Computed values

## gaseous RuF(NH2), name: amidofluororuthenium
r2SCAN-D4//ωB97X-D3(BJ) results
remark: not checked against measurements
vertical ionization energy: 8.66 eV
adiabatic ionization energy: 8.46 eV
vertical electron affinity: 1.39 eV
adiabatic electron affinity: 1.47 eV